| formula | symmetry | case | functional | result |
|---|---|---|---|---|
| NbIr3 | Pm-3m | Co substituting for Ir, 4.17% Co | DFT (r2SCAN) | average DOS within approximately ±0.4 eV of the Fermi level 0.411 states/eV per atom |
| Y$_6$Cu$_2$Zn$_3$Ag | I4mm, tetragonal | - | DFT (r2SCAN) | average DOS within approximately ±0.4 eV of the Fermi level 0.719 states/eV per atom; G$_H$ 34.02 GPa; Young's modulus E in the Hill approximation 87.67 GPa; ν (Hill average) 0.289; polycrystalline longitudinal sound velocity 4.365 km/s; polycrystalline shear wave velocity 2.380 km/s |
| Ca$_3$Mg$_7$Ag$_4$ | C2/m, monoclinic | Pb-on-Mg substitution (site 4 of 4), 1 of 21 replaced | hybrid DFT (HSE06) | average DOS within approximately ±0.4 eV of the Fermi level 0.438 states/eV per atom |
| 4H-Ag | P63/mmc | Ta substituting for Ag (site 2 of 2), 1 in 36 | DFT (LDA) | average DOS within approximately ±0.4 eV of the Fermi level 0.364 states/eV per atom |
| V$_4$W$_3$ | I4/mmm, tetragonal | neutral vacant W site (14-fold site), 35-atom host supercell | HISS | average DOS within approximately ±0.4 eV of the Fermi level 0.831 states/eV per atom |
| Pd$_7$Ni | Fm$\bar{3}$m, cubic | neutral vacant Pd site (next to 2 Ni and 10 Pd), 32-atom host supercell | DFT-PBEsol | average DOS within approximately ±0.4 eV of the Fermi level 1.573 states/eV per atom; spin polarization near the Fermi level -30.00 %; maximum site-projected spin moment 0.999 Bohr magnetons |
| ScHfRuCo | P4mm, tetragonal | - | DFT (r2SCAN) | average DOS within approximately ±0.4 eV of the Fermi level 0.355 states/eV per atom; spin polarization near the Fermi level 27.29 %; maximum site-projected spin moment 1.139 Bohr magnetons |
| 6R-TaS$_2$ | R3m, rhombohedral | Cu-on-Ta substitution (site 1 of 2), 1 of 8 replaced | DFT (r2SCAN) | average DOS within approximately ±0.4 eV of the Fermi level 0.481 states/eV per atom |